First-principles data

RPBE-D3//r2SCAN+rVV10 run on SiMe3(NHSiMe3) adsorbed on amorphous SiO2 with 4.1 OH per nm², coverage 0.69 per nm², intact (remark: the same calculation in r2SCAN+rVV10 missed its lab check; one small patch, and a learned potential made the glass; the surface is metastable, as it has a lower form) finished: adsorption energy (negative if bound) = -1.05 eV
rev-vdW-DF2//r2SCAN+rVV10 run on CH4 adsorbed on aminated monoclinic HfO2(001), with 3.8 bridging NH2 and 3.8 bridging OH per nm², coverage 0.95 per nm², intact (remark: not checked against measurements; the surface is metastable, as it has a lower form) finished: adsorption energy (negative if bound) = -0.17 eV
rev-vdW-DF2//r2SCAN+rVV10 run on SF4 adsorbate on a bare α-Al2O3(0001) slab, coverage 0.73 per nm², intact (remark: not checked against measurements; partly dissociated, with a bond stretched by over 18%; at best metastable, as a reacted form is lower in r2SCAN+rVV10) finished: adsorption energy (negative if bound) = -1.84 eV
RPBE//rev-vdW-DF2 run on cyclic adsorbate cyclo[C(CHCH2)CHCHCHCHCH] on a Ru(10-15) slab (remark: the same calculation in rev-vdW-DF2 missed its lab check) finished: adsorption energy (negative if bound) = -1.86 eV, formation energy (against CH4(g) and H2(g)) = 7.96 eV